Compound & Space group & Case & Method & Remark & Result \\
\hline
trigonal SnSbBr & P3m1, No. 156 & - & r2SCAN+D3(BJ) & - & mean Fermi velocity ⟨v_F⟩ 3.038 10⁵ m/s \\
cubic NiSc & Pm-3m, No. 221 & ε_biax = -1.5% in the (001) plane & PBEsol & - & mean Fermi velocity ⟨v_F⟩ 6.147 10⁵ m/s; average in-plane stress (σ_xx + σ_yy)/2 (tensile > 0) -3.139 GPa \\
tetragonal nickel selenide (NiSe) & P4_2/mmc, No. 131 & uniaxially strained by +1.5% along [001] & PBEsol & - & mean Fermi velocity ⟨v_F⟩ 1.922 10⁵ m/s; strain energy 1.436 meV per atom; uniaxial stress (+ tensile, − compressive) 1.351 GPa \\
tetragonal ordered Rb0.5Li0.5Au & P4/mmm, No. 123 & at 8 GPa & PBEsol & doubtful & mean Fermi velocity ⟨v_F⟩ 5.410 10⁵ m/s \\
hexagonal close-packed tin & - & at 4.5 GPa & LDA & doubtful & mean Fermi velocity ⟨v_F⟩ 12.91 10⁵ m/s \\
tetragonal TlGaBi2 & P4/mmm, No. 123 & - & LDA & doubtful & mean Fermi velocity ⟨v_F⟩ 6.295 10⁵ m/s \\
cubic CuHf & Pm-3m, No. 221 & - & PBEsol & - & mean Fermi velocity ⟨v_F⟩ 2.859 10⁵ m/s; near-E_F spin polarization 5.12 %; G_Hill 28.04 GPa; E_VRH 78.80 GPa; elastic constant C11 155.7 GPa; elastic constant C12 129.6 GPa \\
GdIn & Pm-3m & - & PBEsol & - & mean Fermi velocity ⟨v_F⟩ 3.797 10⁵ m/s; max. atomic spin moment m_s 6.836 μB \\
tetragonal CuPt & P4/mmm, No. 123 & - & LDA & - & mean Fermi velocity ⟨v_F⟩ 4.016 10⁵ m/s \\
hexagonal close-packed lanthanum & - & - & r2SCAN & doubtful & mean Fermi velocity ⟨v_F⟩ 3.570 10⁵ m/s \\
Cu3Au-type NaPb3 & - & - & LDA (VWN) & doubtful & mean Fermi velocity ⟨v_F⟩ 5.961 10⁵ m/s \\
D022 vanadium trialuminide & I4/mmm, No. 139 & - & PBE & - & mean Fermi velocity ⟨v_F⟩ 2.134 10⁵ m/s \\
hexagonal TaSi & P6_3/mmc, No. 194 & at 1.5 GPa & LDA & doubtful & mean Fermi velocity ⟨v_F⟩ 3.882 10⁵ m/s \\
rhombohedral Fe2PBr & R-3m, No. 166 & at 6 GPa & PBEsol & - & mean Fermi velocity ⟨v_F⟩ 1.692 10⁵ m/s; max. atomic spin moment m_s 0.979 μB \\
CuScSbCl & R3m & - & PBE+D3(BJ) & - & mean Fermi velocity ⟨v_F⟩ 5.077 10⁵ m/s \\
rhombohedral nickel trialuminide (NiAl3) & R-3m, No. 166 & - & PBE & - & mean Fermi velocity ⟨v_F⟩ 7.009 10⁵ m/s; directionally averaged bare plasma frequency 6.156 eV; Drude ħω_p (ab-plane component) 6.548 eV; free-carrier plasma energy in the c direction 5.285 eV; ρ × λ (directional average) 11.64 10⁻¹⁶ Ω m²; in-plane ρ_0 × λ (⊥ c) 10.79 10⁻¹⁶ Ω m² \\